Simulation summary

| Formula | Space group | Case | Theory | Result |
|---|---|---|---|---|
| TaNbSe | P4/nmm | - | r²SCAN+rVV10 | E_exf per unit area 35.2 meV/Å²; E_exf per atom 67 meV per atom; Fermi-level DOS of the isolated layer 0.68 per eV per atom; work function of the layer 3.93 eV; out-of-plane distance between a layer's outermost nuclei 7.21 angstrom |
| X2-YSO | C2/c | (001) slab, Y termination above O and O | DFT (r2SCAN) | surface formation energy 1.4 J/m^2 |
| Ag2ZnMnO4 | P2/m | (11-1) surface, ending in O over O and Ag2ZnMn, from the bulk band edges | r²SCAN+U | ionization potential (IP) 5.4 eV |
| CdIn₂SiAs₄ | I-42m | (110) slab, As termination above 2 In, from the bulk band edges | r²SCAN+rVV10 | ionization potential (IP) 5.2 eV |